intermetallic Ti4WCu3 [P4/mmm, no. 123] by EAM (force field) => minimum optical phonon frequency ω_min at the Γ point (imaginary modes negative) 79.26 cm^-1
GaAlNBi [Pmn21] by HSE06+D3(BJ) => electronic density of states near the Fermi level (within about 0.2 eV) 0.252 states/eV per atom